Task: estimate the r²SCAN result for Au₄LaLiO₈ (Pmm2).
Answer: formation energy -0.99 eV/atom

Task: estimate the HSE result for α-lithium nitride.
Answer: total magnetic moment per atom 0.00 Bohr magnetons per atom